DFT results

## Ir(111), with a quarter layer of O in fcc hollows (2×2), surface Ir atom (bonded to H and 9 Ir, and to Si of the adsorbate; 1.1 Å below the adsorbate-free surface's top heavy atom; one of 3 alike) beside reacted trisilylamine (split into H4NSi3 (on Ir and O) and 5 × H (on Ir)), coverage 0.98 per nm²
r2SCAN ΔSCF on r2SCAN+rVV10 geometries results
remark: its lab check passed, but had no case like this; other products may be lower
BE(Ir 4f7/2) relative to the Fermi edge with single-line experimental calibration: 60.73 eV
XPS chemical shift of Ir 4f7/2 from the substrate component: -0.07 eV
initial-state contribution to the Ir 4f7/2 core-level shift relative to the substrate peak: -0.38 eV
ΔBE_final(Ir 4f7/2) vs. substrate peak: 0.31 eV